DFT results

Formula  Case  Method  Remark  Result
Co_4 cluster on the clean m-HfO$_{2}$($\bar{1}$11) surface  lowest-energy isomer identified, without surface reaction  rev-vdW-DF2  the same calculation in r2SCAN+rVV10 missed its lab check  ΔE per atom relative to bulk metal 1.91 eV; E$_{b}$/n relative to isolated gas-phase atoms (positive = bound) 3.26 eV; fragmentation energy into adsorbed clusters of 2 and 2 atoms 2.22 eV
Pt 6-mer on Si(111) with a complete CH$_{3}$ termination of one CH$_{3}$ on every top Si atom  lowest-energy isomer identified, without surface reaction  r2SCAN+rVV10  this method missed its lab check; a larger cell may hold a lower, longer shape; rests on an intact structure that is metastable against reacting with the surface  ΔE per atom relative to bulk metal 2.54 eV; E$_{b}$/n relative to isolated gas-phase atoms (positive = bound) 3.57 eV; fragmentation energy into adsorbed clusters of 4 and 2 atoms 3.59 eV; fragmentation energy into adsorbed clusters of 3 and 3 atoms 1.50 eV